Computed values

Q: What does r2SCAN+rVV10 give for bis(ethylbenzene)molybdenum adsorbed on clean (110) surface of tungsten (simulation cell cross-section 1.13 nm²) (remark: a lower, reacted state exists; crowded by its periodic images; the adsorbed molecule has a nearly broken bond)?
A: The shortest adsorbate–surface Mo–W distance (Mo of the adsorbate, W of the surface) is 2.65 Å, the shortest adsorbate–surface C–W distance (C of the adsorbate, W of the surface) is 2.22 Å, the maximum relative elongation of the molecule's Mo–C bonds on adsorption is 135 % and the q_Bader of the adsorbed molecule is -1.42 e.